Computed values

formula  space group  system  theory  remark  IP [eV]
Rb2AuCuTe2  -  (100) film, about 8 Å thick (on the ordered crystal's own axes)  HISS  -  4.39
K2HgSeTe  P21/m  (010) surface, 9.1 Å film  DFT-HSE06  -  5.16
Ba2V2O7  C2/m, no. 12  (110) slab, 6.2 Å thick layer  HSE12s  -  6.74
Mg2C  Fm-3m, no. 225  (110) slab, 11.5 Å thick layer  DFT-r2SCAN  -  4.07
HfS2  R-3m  sheet, 1 layer  rVV10  -  6.53
InVO4  -  (001) film, about 7 Å thick  DFT (LDA)  -  6.61
LiScAuAl  F-43m, no. 216  (110) slab, 4.5 Å thick layer  N12-SX  -  3.00
Sr2MgSb2  Cmc2_1, no. 36  (110) slab, 9.2 Å thick layer  DFT-HSE06  -  3.36
KGeO6I  P312  (11-20) surface, 10.1 Å film  DFT-HSE06  -  7.71
NaCaP  F-43m  (110) surface, 19.0 Å film  DFT (LDA)  -  4.06
AsP  C2/m, no. 12  2D form, 2 layers thick  r2SCAN+D3(BJ)  -  5.59
InGaAsSb  P222_1, no. 17  (110) slab, 13.0 Å thick layer  HSE12+SOC  -  5.05
Rb4BeP2  R-3m  (11-20) surface, 8.6 Å film  DFT-HSE06  -  2.75
K2TlCl3  Immm, no. 71  (001) slab, 13.3 Å thick layer  DFT-r2SCAN  -  5.17
SrCuMnSe3  Cmcm, no. 63  (110) slab, 3.7 Å thick layer  DFT-PBEsol  -  4.70
SbSeCl  P21/m  sheet, 3 layers  EV93  -  5.65
CaMnCl4  -  Cr_Mn center in a sheet, 1 in every 6 substituted  DFT-HSE06  -  7.11
ScVO4  P2/c  (010) surface, 5.2 Å film  r2SCAN+rVV10  -  8.10
WMoSeTe3  -  neutral V_Te center (site 1 of 3) in a sheet, 36-site supercell  rMS-RPBEl  doubtful  4.97
PtSe2  R-3m, no. 166  2D form, 3 layers thick  HSE12s  -  5.44
RbAgF2  R-3m, no. 166  (11-20) slab, 12.3 Å thick layer  PBEsol+D3  -  4.95
Ba2ZnBi2  Cmc2_1, no. 36  (100) slab, 4.9 Å thick layer  DFT-HSE06  -  2.98
Li2CaBr4  C2/m, no. 12  (110) slab, 8.1 Å thick layer  DFT-r2SCAN  -  7.30
Hf2N2O  P2_1/m, no. 11  (010) slab, 6.8 Å thick layer  HISS  -  5.30
B4 MgS  -  (11-20) slab, 14.1 Å thick layer  DFT-r2SCAN  -  6.75
Sn2WMo2S10  Cm  sheet, 1 layer  HSE06+D3  -  6.09
SrTeO4  C2/c  (001) surface, 6.2 Å film  DFT-r2SCAN  -  6.40
KCN6O2  P-1, no. 2  (010) slab, 12.1 Å thick layer  DFT-PBEsol  -  6.44
RbNa2AuO2  Pnnm  (010) surface, 10.1 Å film  HISS+SOC  -  3.56
In2Al3P5  R3m, no. 160  (11-20) slab, 6.0 Å thick layer  DFT-HSE06  -  5.95
GaAl4P2As3  Imm2, no. 44  (100) slab, 7.9 Å thick layer  HSE12  -  6.05
Cu2SiS3  Imm2, no. 44  (010) slab, 10.8 Å thick layer  MS0  -  4.66